DFT results

## isolated slab with 5 metal-atom layers built from bulk ferroelectric Pca21 ZrO2 in the (111) orientation, polarization along c, HF adsorbed on both sides, 1 per side per 46 Å² surface cell
PBEsol on r2SCAN+rVV10 geometries results
remark: not checked against measurements; it may have no barrier to the lower form; sensitive to the arrangement of H; only metastable
E_vac(P+ face) − E_vac(P− face): -1.34 eV